Computed values

compound  space group  method  r2SCAN gap with the coupling [eV]  observed
BiLiRb2F6  Fm-3m  r²SCAN with spin–orbit coupling  4.20  -
CaPb2SnCl8  P2/m  r²SCAN with spin–orbit coupling  2.67  -
MgNa2TeS4  Imma  r²SCAN with spin–orbit coupling  0.75  -
V2PtBaO8  C2/m  r²SCAN with spin–orbit coupling  2.02  -
Hg2Li2TeO6  C2/m  r²SCAN with spin–orbit coupling  2.31  -
Rb2SbB3O8  P21/c  r²SCAN with spin–orbit coupling  4.51  -
BaLaAuTe2Se  Cmcm  r²SCAN with spin–orbit coupling  1.10  -
Cs2HgBr2F2  I4/mmm  r²SCAN with spin–orbit coupling  2.47  -
K10Be4O9  P-1  r²SCAN with spin–orbit coupling  3.12  -
CuTe2I  P21/c  r²SCAN with spin–orbit coupling  0.84  optical gap 1.2 eV (single crystal, 298 K, spectral reflectance)
LaNCl3  P-1  r²SCAN with spin–orbit coupling  4.52  -
Sn2MgCs3Cl9  P-3m1  r²SCAN with spin–orbit coupling  2.62  -
TlBr3 (thallic bromide)  R-3  r²SCAN with spin–orbit coupling  1.73  -
C11H12O5  P-1  r²SCAN with spin–orbit coupling  4.00  -
Rb2PbHgO4  C2  r²SCAN with spin–orbit coupling  1.45  -
KLaSiSe4  P21  r²SCAN with spin–orbit coupling  2.52  -